Calculated properties

When monoclinic ordered In₀.₅Ga₀.₅P₀.₆₂₅As₀.₃₇₅ (Cm) (-0.8% axial strain in the [010] direction) is calculated with GGA-PBE (remark: doubtful: the gap is so narrow that the bands may be inverted), the average electron effective mass is 0.03 m₀.
When B6N5As (R32) (at 4.5 GPa) is calculated with DFT-LDA, the average electron effective mass is 0.62 m₀.
When high quartz (silicon(IV) oxide) (strained +1.5% in shear between [11̄00] and [112̄0]) is calculated with GGA-PBEsol, the average electron effective mass is 0.53 m₀. When SiO2 (amorphous) is measured, the electron mass is 0.5 m_e (film, tunnelling effective mass, thermally grown thin oxide, Fowler-Nordheim tunnelling).
We ran GGA-PBE on monoclinic palladium(II) selenate (PdSeO₄) (C2/c) (strained +3.6% in shear between [100] and [010]) and found that its average electron effective mass is 2.63 m₀.
We ran GGA-PBEsol on cubic perovskite barium zirconium oxide (P = 3 GPa) and found that its average electron effective mass is 0.45 m₀.
We ran GGA-PBEsol on monoclinic LiGeTaO₅ (C2/c) and found that its average electron effective mass is 1.04 m₀.
When BaSrSb4O12 (P2/m) (-1.5% biaxial strain in the (001) plane) is calculated with GGA-PBE, the average electron effective mass is 0.42 m₀.
When PbCd3Te4 (R3m) is calculated with r²SCAN, the average electron effective mass is 0.19 m₀.